First-principles data

## MnNi5 [Cm]
DFT (r2SCAN) results
free-carrier plasma frequency: 5.73 eV
root-mean-square Fermi velocity: 3.82 ×10⁵ m/s
resistivity–mean free path product (ρλ): 8.00 ×10⁻¹⁶ Ω m²
smallest principal plasma frequency: 5.08 eV
Drude plasma energy (maximum over directions): 6.53 eV
resistivity × MFP along the best axis: 5.40 ×10⁻¹⁶ Ω m²

## U₃Fe₂Si₇ (uranium iron silicide) [Cmmm, no. 65]
DFT (r2SCAN) results
free-carrier plasma frequency: 1.55 eV
root-mean-square Fermi velocity: 1.87 ×10⁵ m/s
resistivity–mean free path product (ρλ): 44.3 ×10⁻¹⁶ Ω m²
smallest principal plasma frequency: 1.13 eV
Drude plasma energy (maximum over directions): 2.04 eV
resistivity × MFP along the best axis: 26.1 ×10⁻¹⁶ Ω m²

## Ti₄Te₅S [C2/m, no. 12]
DFT (r2SCAN) results
free-carrier plasma frequency: 2.24 eV
root-mean-square Fermi velocity: 3.46 ×10⁵ m/s
resistivity–mean free path product (ρλ): 36.3 ×10⁻¹⁶ Ω m²
smallest principal plasma frequency: 0.90 eV
Drude plasma energy (maximum over directions): 3.59 eV
resistivity × MFP along the best axis: 14.8 ×10⁻¹⁶ Ω m²

## intermetallic MoIr₂Zn₂ [Cmmm, no. 65]
DFT (r2SCAN) results
free-carrier plasma frequency: 5.97 eV
root-mean-square Fermi velocity: 6.78 ×10⁵ m/s
resistivity–mean free path product (ρλ): 10.0 ×10⁻¹⁶ Ω m²
smallest principal plasma frequency: 5.10 eV
Drude plasma energy (maximum over directions): 6.41 eV
resistivity × MFP along the best axis: 8.66 ×10⁻¹⁶ Ω m²

## Co₂ScBC [Cmcm, no. 63]
DFT (r2SCAN) results
free-carrier plasma frequency: 3.37 eV
root-mean-square Fermi velocity: 2.82 ×10⁵ m/s
resistivity–mean free path product (ρλ): 13.3 ×10⁻¹⁶ Ω m²
smallest principal plasma frequency: 3.02 eV
Drude plasma energy (maximum over directions): 3.58 eV
resistivity × MFP along the best axis: 11.5 ×10⁻¹⁶ Ω m²

## TiAgB (titanium silver boride) [R3m, no. 160]
DFT (r2SCAN) results
free-carrier plasma frequency: 1.77 eV
root-mean-square Fermi velocity: 1.95 ×10⁵ m/s
resistivity–mean free path product (ρλ): 36.5 ×10⁻¹⁶ Ω m²
smallest principal plasma frequency: 1.19 eV
Drude plasma energy (maximum over directions): 2.00 eV
resistivity × MFP along the best axis: 28.9 ×10⁻¹⁶ Ω m²

## Ag6HgF12 [R-3]
DFT (r2SCAN) results
free-carrier plasma frequency: 0.77 eV
root-mean-square Fermi velocity: 0.93 ×10⁵ m/s
resistivity–mean free path product (ρλ): 86.6 ×10⁻¹⁶ Ω m²
smallest principal plasma frequency: 0.70 eV
Drude plasma energy (maximum over directions): 0.89 eV
resistivity × MFP along the best axis: 66.6 ×10⁻¹⁶ Ω m²

## CrRhAs2 [Pmc21]
DFT (r2SCAN) results
free-carrier plasma frequency: 3.00 eV
root-mean-square Fermi velocity: 3.79 ×10⁵ m/s
resistivity–mean free path product (ρλ): 22.6 ×10⁻¹⁶ Ω m²
smallest principal plasma frequency: 2.56 eV
Drude plasma energy (maximum over directions): 3.36 eV
resistivity × MFP along the best axis: 19.5 ×10⁻¹⁶ Ω m²

## LaY14In [Amm2]
DFT (r2SCAN) results
free-carrier plasma frequency: 1.08 eV
root-mean-square Fermi velocity: 1.26 ×10⁵ m/s
resistivity–mean free path product (ρλ): 58.8 ×10⁻¹⁶ Ω m²
smallest principal plasma frequency: 1.02 eV
Drude plasma energy (maximum over directions): 1.14 eV
resistivity × MFP along the best axis: 52.6 ×10⁻¹⁶ Ω m²

## intermetallic Zr₅VAu₂ [P4̄m2, no. 115]
DFT (r2SCAN) results
free-carrier plasma frequency: 2.13 eV
root-mean-square Fermi velocity: 2.49 ×10⁵ m/s
resistivity–mean free path product (ρλ): 29.9 ×10⁻¹⁶ Ω m²
smallest principal plasma frequency: 1.74 eV
Drude plasma energy (maximum over directions): 2.31 eV
resistivity × MFP along the best axis: 26.5 ×10⁻¹⁶ Ω m²

## Sc3MnRh4 [P4/mmm]
DFT (r2SCAN) results
free-carrier plasma frequency: 4.24 eV
root-mean-square Fermi velocity: 6.89 ×10⁵ m/s
resistivity–mean free path product (ρλ): 20.1 ×10⁻¹⁶ Ω m²
smallest principal plasma frequency: 4.19 eV
Drude plasma energy (maximum over directions): 4.26 eV
resistivity × MFP along the best axis: 19.6 ×10⁻¹⁶ Ω m²

## intermetallic Sr₂Pd₂Ag₃ [C2/m, no. 12]
DFT (r2SCAN) results
free-carrier plasma frequency: 4.01 eV
root-mean-square Fermi velocity: 6.30 ×10⁵ m/s
resistivity–mean free path product (ρλ): 20.3 ×10⁻¹⁶ Ω m²
smallest principal plasma frequency: 3.61 eV
Drude plasma energy (maximum over directions): 4.33 eV
resistivity × MFP along the best axis: 17.3 ×10⁻¹⁶ Ω m²

## intermetallic LaAuSn₂ [Immm, no. 71]
DFT (r2SCAN) results
free-carrier plasma frequency: 2.62 eV
root-mean-square Fermi velocity: 4.31 ×10⁵ m/s
resistivity–mean free path product (ρλ): 34.3 ×10⁻¹⁶ Ω m²
smallest principal plasma frequency: 2.34 eV
Drude plasma energy (maximum over directions): 2.82 eV
resistivity × MFP along the best axis: 28.1 ×10⁻¹⁶ Ω m²

## TmTl3 [Pm-3m]
DFT (r2SCAN) results
free-carrier plasma frequency: 6.85 eV
root-mean-square Fermi velocity: 9.96 ×10⁵ m/s
resistivity–mean free path product (ρλ): 11.2 ×10⁻¹⁶ Ω m²

## HoRh2Si2 [I4/mmm]
DFT (r2SCAN) results
free-carrier plasma frequency: 4.40 eV
root-mean-square Fermi velocity: 5.33 ×10⁵ m/s
resistivity–mean free path product (ρλ): 15.2 ×10⁻¹⁶ Ω m²
smallest principal plasma frequency: 3.82 eV
Drude plasma energy (maximum over directions): 5.38 eV
resistivity × MFP along the best axis: 10.8 ×10⁻¹⁶ Ω m²

## intermetallic LaMg₆In₄ [P6̄m2, no. 187]
DFT (r2SCAN) results
free-carrier plasma frequency: 3.52 eV
root-mean-square Fermi velocity: 6.16 ×10⁵ m/s
resistivity–mean free path product (ρλ): 25.6 ×10⁻¹⁶ Ω m²
smallest principal plasma frequency: 3.46 eV
Drude plasma energy (maximum over directions): 3.63 eV
resistivity × MFP along the best axis: 22.1 ×10⁻¹⁶ Ω m²

## intermetallic ScMg₂Zr₄ [Cmmm, no. 65]
DFT (r2SCAN) results
free-carrier plasma frequency: 3.03 eV
root-mean-square Fermi velocity: 3.29 ×10⁵ m/s
resistivity–mean free path product (ρλ): 19.3 ×10⁻¹⁶ Ω m²
smallest principal plasma frequency: 2.19 eV
Drude plasma energy (maximum over directions): 3.43 eV
resistivity × MFP along the best axis: 14.9 ×10⁻¹⁶ Ω m²

## intermetallic CaIrIn₄ [Pmma, no. 51]
DFT (r2SCAN) results
free-carrier plasma frequency: 3.54 eV
root-mean-square Fermi velocity: 7.36 ×10⁵ m/s
resistivity–mean free path product (ρλ): 30.3 ×10⁻¹⁶ Ω m²
smallest principal plasma frequency: 2.97 eV
Drude plasma energy (maximum over directions): 4.30 eV
resistivity × MFP along the best axis: 20.8 ×10⁻¹⁶ Ω m²

## Ti3Si [Cmcm]
DFT (r2SCAN) results
free-carrier plasma frequency: 1.72 eV
root-mean-square Fermi velocity: 2.10 ×10⁵ m/s
resistivity–mean free path product (ρλ): 37.9 ×10⁻¹⁶ Ω m²
smallest principal plasma frequency: 1.59 eV
Drude plasma energy (maximum over directions): 1.93 eV
resistivity × MFP along the best axis: 30.5 ×10⁻¹⁶ Ω m²

## intermetallic Y₅ZrAg₄ [P4/mmm, no. 123]
DFT (r2SCAN) results
free-carrier plasma frequency: 3.15 eV
root-mean-square Fermi velocity: 3.69 ×10⁵ m/s
resistivity–mean free path product (ρλ): 20.0 ×10⁻¹⁶ Ω m²
smallest principal plasma frequency: 2.22 eV
Drude plasma energy (maximum over directions): 3.53 eV
resistivity × MFP along the best axis: 16.5 ×10⁻¹⁶ Ω m²

## intermetallic YV₂Co₂ [I4/mmm, no. 139]
DFT (r2SCAN) results
free-carrier plasma frequency: 4.36 eV
root-mean-square Fermi velocity: 3.91 ×10⁵ m/s
resistivity–mean free path product (ρλ): 10.5 ×10⁻¹⁶ Ω m²
smallest principal plasma frequency: 4.01 eV
Drude plasma energy (maximum over directions): 4.52 eV
resistivity × MFP along the best axis: 9.56 ×10⁻¹⁶ Ω m²

## Sr₇Ge₃N₂ [Cmmm, no. 65]
DFT (r2SCAN) results
free-carrier plasma frequency: 1.64 eV
root-mean-square Fermi velocity: 3.51 ×10⁵ m/s
resistivity–mean free path product (ρλ): 72.7 ×10⁻¹⁶ Ω m²
smallest principal plasma frequency: 0.54 eV
Drude plasma energy (maximum over directions): 2.23 eV
resistivity × MFP along the best axis: 39.3 ×10⁻¹⁶ Ω m²

## CoNi₂As₄ (cobalt nickel arsenide) [C2/m, no. 12]
DFT (r2SCAN) results
free-carrier plasma frequency: 4.65 eV
root-mean-square Fermi velocity: 5.62 ×10⁵ m/s
resistivity–mean free path product (ρλ): 13.6 ×10⁻¹⁶ Ω m²
smallest principal plasma frequency: 3.23 eV
Drude plasma energy (maximum over directions): 6.14 eV
resistivity × MFP along the best axis: 8.16 ×10⁻¹⁶ Ω m²

## intermetallic Sc₆Rh₅Pd [Immm, no. 71]
DFT (r2SCAN) results
free-carrier plasma frequency: 4.56 eV
root-mean-square Fermi velocity: 5.27 ×10⁵ m/s
resistivity–mean free path product (ρλ): 13.5 ×10⁻¹⁶ Ω m²
smallest principal plasma frequency: 3.69 eV
Drude plasma energy (maximum over directions): 4.94 eV
resistivity × MFP along the best axis: 11.9 ×10⁻¹⁶ Ω m²